{"compound": "thallium oxide Tl2O", "space_group": "R-3m, No. 166", "method": "LDA", "calculated smallest direct gap [eV]": 0.536}
{"compound": "Ba3Be3As2PH3", "space_group": "R3", "system": "+2.4% biaxial strain in the (10-10) plane, other dimensions held", "method": "GGA-PBEsol", "calculated smallest direct gap [eV]": 1.922}